Simulation summary

Si [Fd-3m], cleavage through a sheet of Ga on Si sites in the (111) plane, 1.95 Ga per nm² or 1 per 4 primitive cells of the plane, neutral cell, cut between atomic planes 2.36 Å apart
functional: PBEsol on rescaled r2SCAN geometries
remark: not checked against measurements; may depend on the slab's thickness; less certain, as the guest may lift the face's reconstruction
change in relaxed work of separation per Ga atom (bulk-to-surface segregation energy, negative if embrittling): -0.69 eV
relaxed (W_sep − W_sep,pure)/W_sep,pure: -7.6 %
relaxed cleavage energy (sum over both faces): 2.62 J/m²

Co [P63/mmc], cleavage through a sheet of Ga on Co sites in the (0001) plane, 4.78 Ga per nm² or 1 per 4 primitive cells of the plane, neutral cell, cut between atomic planes 1.98 Å apart
functional: r2SCAN on rescaled PBEsol geometries
remark: the same calculation in PBEsol missed its lab check
change in relaxed work of separation per Ga atom (bulk-to-surface segregation energy, negative if embrittling): -0.97 eV
relaxed (W_sep − W_sep,pure)/W_sep,pure: -16.8 %

Al (aluminum) [Fm-3m], (111) cleavage through a layer of substitutional Ga on Al sites, 1 Ga per 4 primitive in-plane unit cells (planar density 3.63 × 10¹⁴ cm⁻²), electrically neutral cell, fracture plane between layers initially 2.30 Å apart
functional: r2SCAN meta-GGA
remark: this method missed its lab check
change in relaxed work of separation per Ga atom (bulk-to-surface segregation energy, negative if embrittling): -0.26 eV
relaxed (W_sep − W_sep,pure)/W_sep,pure: -8.1 %